First-principles data

Within NEVPT2, ScAlF6 [R-3] is found to have a Cr³⁺ ⁴T2 band energy of 1.80 eV and a position of the Cr³⁺ ⁴T_1(⁴F) absorption band of 2.78 eV.

Within NEVPT2, Ga2Mo3O12 [R-3] is found to have a Cr³⁺ ⁴T2 band energy of 2.03 eV and a position of the Cr³⁺ ⁴T_1(⁴F) absorption band of 3.05 eV.

Ba8Ga4HfTiTe2O24 [R-3m] was studied in NEVPT2, where its Cr³⁺ ⁴T2 band energy equals 1.89 eV and its position of the Cr³⁺ ⁴T_1(⁴F) absorption band equals 2.85 eV.

Cs3Sc2AlF12 [P-1] was studied in NEVPT2, where its Cr³⁺ ⁴T2 band energy equals 1.74 eV and its position of the Cr³⁺ ⁴T_1(⁴F) absorption band equals 2.88 eV.

Rb3Sc2AlF12 [P-1] was studied in NEVPT2, where its Cr³⁺ ⁴T2 band energy equals 1.72 eV and its position of the Cr³⁺ ⁴T_1(⁴F) absorption band equals 2.84 eV.